Calculated properties

formula  space group  case  functional  remark  result
ordered Sr0.75Ca0.25O  Pm-3m, cubic  carbon in an interstitial position  r²SCAN, against HSE06's band edges  -  donor level below the CBM 2.60 eV; E_A − E_V 3.66 eV; ionisation energy of the defect's deepest level with respect to the closer band edge 2.26 eV
(151) Ga1 Si1 Ti1 surface  Cmcm, orthorhombic  -  RPBE  -  ΔE_ads of undissociated N2 at the RPBE level -0.46 eV
(011) Ba1 Cu1 S3 Sc1 surface  Cmcm, orthorhombic  -  DFT (r2SCAN)  -  surface energy 0.57 J m-2
C1 O2 Sc3  Immm, orthorhombic  -  DFT (r2SCAN)  -  elongation of the equilibrium crystal habit 1.01; particle flatness (Wulff model) 1.075; weighted surface energy γ̄ (Wulff shape) 1.37 J m-2; formation energy of a 5 nm nanoparticle -2.416 eV per atom; sphericity of the equilibrium crystal shape 0.83
Ca1 Pd2 Sc1  Fm-3m, cubic  -  DFT (r2SCAN)  -  bulk elastic modulus 88 GPa
(001) N1 Th1 Y2 surface  Immm, orthorhombic  -  r²SCAN+rVV10  -  surface energy 1.20 J m-2
LiAsSe2  Cc  (010) surface  DFT (r2SCAN)  on (010), next to As and Se  H2 dissociation barrier relative to the adsorbed molecule at the r2SCAN level 1.68 eV; E_a(H2(g) dissociative adsorption, r2SCAN) 1.604 eV; r²SCAN co-adsorption energy of adjacent H2 fragments 0.54 eV; TS energy for H2 bond scission calculated with the r2SCAN meta-GGA 1.60 eV
Al3 La1 O6  C2/c, monoclinic  silicon substitutional on aluminum  the study of a defect in HSE06 (with r²SCAN's lattice and size correction)  -  HSE06 defect acceptor level above the VBM 4.65 eV; deepest defect level from the nearest band edge (HSE06) 1.06 eV; HSE06 dopant donor ionization energy E_C − E_D 1.06 eV
G-phase Mg6Ni16Si7  -  -  hybrid DFT (HSE06)  -  theoretical VBM–CBM gap 0.00 eV
Ca1 Lu2 N4 Zr1  Cmmm, orthorhombic  neutral nitrogen monovacancy, N-rich  DFT (r2SCAN)  -  formation energy E_f 2.75 eV
Cu1 Ga1 Hg2 Se4  I-42m, tetragonal  -  r²SCAN+rVV10  -  E_f -0.38 eV per atom
(111) Hf1 Zn1 surface  Pm-3m, cubic  -  DFT (r2SCAN)  -  surface energy 2.11 J m-2